Calculated properties

Within r²SCAN, Ti2MoRu (Fm-3m, cubic) is found to have a share of sunlight that a flat surface absorbs of 35 %, a plasmonic quality −ε1/ε2 at 633 nm of 0.00, a reflectance at 633 nm of 53 %, a transmittance of daylight through a film 10 nm thick of 18 %, a contrast of the reflectance between polarisations at 633 nm of 0 points and a mean ε2 of the transitions between bands from 800 to 2500 nm of 34.6.